{"compound": "defect chalcopyrite HgGa2Se4", "system": "biaxial ε_∥ = -1%, (110) plane", "method": "PET-MAD-S 1.6 (machine-learned potential)", "atomic volume [A^3/atom]": 25.8}